Simulation summary

formula, symmetry, theory, calculated E_gap [eV], experiment
Cd4CsP3, No. 123, HSE06 hybrid DFT, 1.19, -
marcasite-type RuAs2, Pnnm, HSE06 hybrid DFT, 0.95, "optical gap 0.8 eV (powder, 295 K, approximate, diffuse reflectance)"